amorphous InGaZnO4 of low density (5.24 g/cm³), O atom (bonded to 1 In and 2 Ga at 1.84 to 2.10 Å), defect-free, quenched sample 7
functional: LAK on r²SCAN geometries
remark: such values missed their lab check; a learned potential made the glass
¹⁷O quadrupole coupling constant (C_Q): 4.50 MHz

single BN sheet placed on a single polar sheet of CuBiP₂Se₆, √7×√7 on 1×1 cells, rotated by 19°, the polar layer strained to fit, the polar layer's dipole away from BN, which lies on its side without the Cu
functional: r²SCAN+rVV10
remark: not checked against measurements
binding energy per area between adjacent layers: 14.65 meV Å⁻²
van der Waals gap (distance between facing atomic planes): 3.480 Å
out-of-plane electrostatic potential difference Δφ, vacuum above minus below: -0.147 V
interfacial electron transfer from the polar layer to the BN layer: -5.37 ×10¹² cm⁻²

Ta at the Σ13 (31-40)[0001] symmetric tilt grain boundary in hcp Ru, one solute atom per 0.83 nm²
functional: DFT (r2SCAN)
remark: not checked against measurements; the host has moments that may be an artifact
free-surface segregation energy, ΔE_seg^FS, relative to substitutional solute in bulk Ru, with the solute where cleavage leaves it (negative = segregation favored): -0.31 eV

wurtzite AlN (P6₃mc, #186), Si dopant on an Al site adjacent to a Mg dopant on an Al site, in its lowest form at each charge
functional: hybrid DFT (HSE06)
remark: not checked against measurements
hydrostatic strain-induced shift in formation energy for charge state q = 0 at ΔV/V = -1.5%: 20 meV
hydrostatic strain-induced shift in formation energy for charge state q = 0 at ΔV/V = +1.5%: -21 meV
formation energy at -2% (001) biaxial strain relative to the unstrained crystal, q = 0: 59 meV
formation energy at +2% (001) biaxial strain relative to the unstrained crystal, q = 0: -77 meV
strain-induced shift in formation energy for the lowest-energy defect orientation, uniaxial stress along [100], -1% strain, q = 0: 6 meV
strain-induced shift in formation energy for the lowest-energy defect orientation, uniaxial stress along [100], +1% strain, q = 0: -23 meV

methyl-terminated amorphous SiO₂ with residual OH (2.8 Si-CH₃ and 1.4 OH per nm²), a model of SiOCH, reaction O-H* + Ru(chd)(CO)3 → O-Ru(CO)3(chd·H)* (Ru(chd)(CO)3 = tricarbonyl(1,3-cyclohexadiene)ruthenium) at a full inhibitor layer of butylphosphonic acid (bound by BuPO3H2 + OH* → PC4H10O3* + H2O; 0.7 per nm²), 1.45 nm² cell
functional: r²SCAN+rVV10
remark: an unconfirmed saddle; one patch of a glass that a learned potential made; the slab may have a lower form
TS bond length of the reacting H–C pair: 1.21 Å
TS bond length of the reacting Ru–O pair: 2.84 Å
TS bond length of the reacting O–H pair: 1.62 Å
TS bond length of the reacting Ru–C pair: 2.27 Å

Hf₂Pd₂In (P4/mbm, #127)
functional: LAK
remark: not checked against measurements; the lattice has imaginary phonons at 295 K in one or more functionals
Sharvin conductance per unit area through the (001) plane: 0.714 ×10¹⁵ S/m²
Sharvin conductance per unit area through the (100) plane: 0.282 ×10¹⁵ S/m²
Sharvin conductance per unit area through the (110) plane: 0.259 ×10¹⁵ S/m²
Sharvin conductance per unit area through the (101) plane: 0.662 ×10¹⁵ S/m²
Sharvin conductance per unit area through the (111) plane: 0.625 ×10¹⁵ S/m²
ballistic conductance per area, mean over all planes: 0.460 ×10¹⁵ S/m²

HfAl (Cmcm), stoichiometric crystal
functional: RPBE + transition-state theory with r²SCAN vibrations
remark: the same calculation in r2SCAN missed its lab check on diffusion in compounds; a lower path may exist
local Arrhenius slope at 300 °C, as an activation energy, of the net-transport (not tracer) diffusivity of Hf in the b direction: 4.65 eV
lg D of Hf parallel to b at 100 °C, mass-transport diffusivity rather than tracer diffusivity, D in cm² s⁻¹: -62.7
lg D of Hf parallel to b at 300 °C, mass-transport diffusivity rather than tracer diffusivity, D in cm² s⁻¹: -40.8
lg D of Hf parallel to b at 400 °C, mass-transport diffusivity rather than tracer diffusivity, D in cm² s⁻¹: -34.8

RuAl (Pm3̄m, #221), randomly distributed Mo_Al substitutional defects, 2.8 per 100 lattice sites, or 6% of the Al sites, atoms at rest, averaged over directions
functional: PBEsol + Kubo-Greenwood
remark: not checked against measurements
residual (zero-temperature) resistivity: 14.9 uOhm cm
ratio of residual resistivity ρ0 to defect content: 5.3 μΩ cm per % of sites

surface-bound Si(CH₃)₃(OC(CH₃)(CHC(CH₃)(O))) on Mo(110)
functional: detailed balance with unit sticking on r²SCAN+rVV10//rev-vdW-DF2
remark: the same calculation in rev-vdW-DF2 missed its lab check on binding energies
log10 of the desorption rate constant in s⁻¹ at 200 °C: -18.9
log10 of the desorption rate constant in s⁻¹ at 300 °C: -11.9
log10 of the desorption rate constant in s⁻¹ at 400 °C: -7.0

diamond cubic Si (Fd-3m), As on Si's site next to Pt on Si's site, charge 0, spin 1/2, about Cs symmetry, nucleus: Si with 1 Pt at 2.31 Å and 3 Si at 2.33 to 2.39 Å, 2.31 Å from the atom with the most spin
functional: hybrid DFT (HSE06)
remark: rough, as it's sensitive to the k-mesh; the isotropic part lacks core polarization
²⁹Si Fermi contact term: 15.5 MHz
²⁹Si anisotropic HFCC A_aniso (A∥ = A_iso + 2A_aniso): 0.28 MHz

β-Si3N4(0001) with 6.0 OH and 6.0 NH per nm², reaction N-H* + Ru(dmpd)2 → N-Ru(dmpd)* + Hdmpd (Ru(dmpd)2 = bis(2,4-dimethylpentadienyl)ruthenium), 1.50 nm² cell, gas at 10 Pa
functional: transition-state theory on rev-vdW-DF2//r²SCAN+rVV10
remark: this method missed its lab check on sticking probabilities; a higher saddle may lie on the way; the slab has a lower form; with estimated vibrations
log10(k/s⁻¹) from the adsorbed state at 250 °C: -9.1

adlayer of IrCp on Ir(211), 1.82 nm² cell
functional: rev-vdW-DF2
remark: a forced packing, past saturation
work function Φ at 4.9 nm⁻²: 4.05 eV
average Bader charge per adsorbate at a coverage of 4.9 nm⁻²: -0.04 e

gas-phase dissociation InMe2(AsH3)⁺ → InMe(AsH3) + CH3⁺
functional: ωB97M-V//ωB97X-D3(BJ)
remark: not checked against measurements
energy of dissociation at 0 K: 5.61 eV

gaseous CoOI⁻, quartet, anion of: iodooxocobalt
functional: ωB97X-D3(BJ)
harmonic vibrational frequency of mode 1 of 4 (ascending order): 110 cm^-1
harmonic vibrational frequency of mode 2 of 4 (ascending order): 111 cm^-1
harmonic vibrational frequency of mode 3 of 4 (ascending order): 210 cm^-1
harmonic vibrational frequency of mode 4 of 4 (ascending order): 883 cm^-1

Sn2 cluster adsorbed on the bare TiN(111) surface with Ti termination, lowest form found, unreacted with the surface
functional: RPBE
remark: the same calculation in r2SCAN+rVV10 missed its lab check; the program warned about an electronic state; the slab's magnetism may be an artefact
per-atom dissociation energy of the supported cluster into isolated adatoms: 0.13 eV
energy required to detach a single atom from the cluster onto the bare surface as an isolated adatom: 0.25 eV
per-atom atomisation energy of the adsorbed cluster into gas-phase atoms, leaving the clean slab: 3.96 eV

protonation of adsorbed acac by NH₃* to form Hacac* and NH₂* on Ni(111), Hacac: acetylacetone (enol), acac: acetylacetonate
functional: optB88-vdW//rev-vdW-DF2
remark: the same calculation in rev-vdW-DF2 missed its lab check
ETS − EIS, with the reactants adsorbed separately as the initial state: 1.01 eV

gaseous GeH3(NHtBu), name: (tert-butylamino)germane
functional: binary-encounter-Bethe (BEB) theory on Hartree-Fock orbitals with an ωB97M-V threshold
remark: not checked against measurements
peak total electron-impact ionisation cross-section: 17.2 Å²
E(σ_max) for electron-impact ionization: 72 eV

wurtzite ZnO, N dopant on an O site adjacent to a F dopant on an O site, charge +1, spin 1/2, about Cs symmetry, nucleus: Zn with 3 O at 1.95 to 1.97 Å and 1 N at 2.03 Å, 2.03 Å from the atom with the most spin, mean of 2 alike
functional: hybrid DFT (HSE06)
remark: the isotropic part lacks core polarization
principal component of A(⁶⁷Zn) with the smallest absolute value: -6.97 MHz
zinc-67 hyperfine interaction along the principal axis of intermediate coupling strength: -10.9 MHz
⁶⁷Zn A-tensor principal value (largest by magnitude): 15.7 MHz

I41/amd TiO₂ (anatase) as a freestanding (112) slab 6 cation layers thick, with 1 × (3 O replaced by 2 N) on each face per 29 Å² cell
functional: r²SCAN+rVV10
remark: the same calculation in HSE06 missed its lab check; the k-mesh can miss a band edge
bulk-referenced ionization potential (average of the two surfaces): 7.10 eV

interstitial C at the (112)[1-10] symmetric tilt grain boundary in θ-CuAl2, one solute atom per 0.83 nm²
functional: DFT (r2SCAN)
remark: not checked against measurements; the fracture surfaces are metastable
Rice-Wang embrittlement energy per solute atom, signed negative for embrittlers and positive for cohesion enhancers, solute not redistributed after cleavage: 0.02 eV
change in the Griffith work of interfacial separation due to the solute (solute left at the site where cleavage finds it): 0.00 J m-2
E_seg^FS of an interstitial solute from bulk CuAl₂, solute kept at its as-cleaved position (negative = bound): -0.28 eV

m-HfO₂ (1̄11) slab in vacuum (P21/c, 6 cation layers), bare, doped with 2 N for O and 1 O vacancy per 44 Å² cell, dopants in the outermost cation layer
functional: one-shot HSE06 on r²SCAN+rVV10 orbitals and geometries
remark: not checked against measurements; the k-mesh can miss a band edge
ionisation energy I for the face near the dopant sites: 6.39 eV
E_vac − E_VBM at the far surface: 6.76 eV
electron affinity Eea of the film face nearer the dopant atoms: 1.99 eV
electron affinity (EA) at the face farther from the dopants: 2.36 eV
computed bandgap energy (counting any surface states): 4.40 eV

SiC (F-43m), coherent twin boundary on (111), a rotation twin, with 2×10²⁰ free electrons per cm³
functional: HSE06 on r²SCAN geometries
remark: not checked against measurements; the cell has little or no gap
fault energy per unit area: 1.3 mJ/m²

O vacancy near the amorphous HfO₂/amorphous Al₂O₃ interface, 0.5 Å into the amorphous HfO2 from interface 2, at a site bonded to 1 Al + 3 Hf
functional: hybrid DFT (HSE06)
remark: one site in one model; a metastable level; this method missed its lab check
thermodynamic transition level ε(0/-1) relative to the valence band maximum of amorphous Al₂O₃: 4.58 eV
EC − Et (0/-1, a-Al₂O₃): 0.86 eV

C dangling-bond center (C occupying an outermost-layer Si site, three back bonds to C) near the interface in model 4 of SiO₂ on the (0001) and (000-1) faces of 4H-SiC, 0.9 Å into the 4H-SiC from interface 1, the Si face, (0001), of 4H-SiC against SiO2, total charge -1, reaction: C-H + H in a bond of the channel → bare C + H2
functional: HSE06 + transition-state theory with a kT/h prefactor
remark: one path at one site in one model; the bonds that change differ from those named; this method missed its lab check
common logarithm of the forward rate coefficient in s⁻¹, with zero-point correction, at 125 °C: -6.9
common logarithm of the forward rate coefficient in s⁻¹, with zero-point correction, at 400 °C: 1.4
common logarithm of the zero-point-corrected back-reaction rate in s⁻¹ at 125 °C: 7.5
common logarithm of the zero-point-corrected back-reaction rate in s⁻¹ at 400 °C: 9.9